Computed values

formula	space group	theory	remark	magnetization M [μB/atom]
AgAu7Al2 intermetallic	I4/mmm	r2SCAN meta-GGA	-	0.0
Y3Ni3Ga8 intermetallic	Cm	DFT (PBEsol)	-	0.0
α-CuV2O6	P-1	r2SCAN+U+rVV10	-	0.0
HfCo intermetallic	Pm-3m	r2SCAN meta-GGA	the magnetic order is undecided	0.0
rock-salt SnTe	Fm-3m	r2SCAN meta-GGA	-	0.0
cobalt oxide CoO2	C2/m	r2SCAN+U+rVV10	-	0.0
bismuth tantalum oxide Bi6TaO12	R-3	r2SCAN meta-GGA	-	0.0
KTe3O6F	R-3	r2SCAN meta-GGA	-	0.0
Y4Co4Ga	C2/m	r2SCAN meta-GGA	the magnetic order is undecided	0.4
barium tin sulfide Ba4SnS5	Cm	r2SCAN+rVV10	-	0.0
cobalt tantalum telluride CoTaTe2	P21/c	r2SCAN+rVV10	-	0.0
Mn2Ga3 intermetallic	P-3m1	r2SCAN meta-GGA	the magnetic order is undecided	1.3